- Cu cluster with 6 atoms on Ru(0001), putative global minimum, unreacted with the surface: RPBE (remark: the same calculation in r2SCAN+rVV10 missed its lab check) binding energy per atom against isolated adatoms (positive if bound) 0.22 eV, energy to detach one atom as an isolated adatom 0.34 eV, energy per atom relative to the bulk metal 0.03 eV, binding energy per atom against free atoms (positive if bound) 3.01 eV, energy to split into adsorbed clusters of 4 and 2 atoms 0.53 eV, energy to split into adsorbed clusters of 3 and 3 atoms 0.48 eV